Calculated properties

Q: What does PET-OMAD-S (machine-learned potential) give for HgZnSe2 [P63mc]?
A: The bulk elastic modulus is 55 GPa.

Q: What does GGA-PBEsol give for Nb4ZnC2S [P-6m2]?
A: The bulk elastic modulus is 186 GPa.

Task: estimate the GGA-PBEsol result for Ti4Se5 [I4/m].
Answer: bulk elastic modulus 94 GPa

Q: What does GGA-PBEsol give for TiPtAl5 [P4/mmm]?
A: The bulk elastic modulus is 121 GPa.

Q: What does HSE06 hybrid DFT give for orthorhombic Ru2PtAl3 [Cmmm, #65]?
A: The bulk elastic modulus is 224 GPa.

Task: estimate the GGA-PBEsol result for orthorhombic Cs4Au2PSb [Amm2, #38].
Answer: bulk elastic modulus 17 GPa

Task: estimate the PET-OMat-S (machine-learned potential) result for tetragonal magnesium boronitride (Mg3BN3) [P4/mmm, #123].
Answer: bulk elastic modulus 111 GPa

Task: estimate the GGA-PBEsol result for hexagonal Ti4InGeN2 [P-6m2, #187].
Answer: bulk elastic modulus 166 GPa